SnH<sub>2</sub>F<sub>2</sub> (Im-3m) / r2SCAN+rVV10 / ΔE<sub>Q</sub>(¹¹⁹Sn): 5.11 mm/s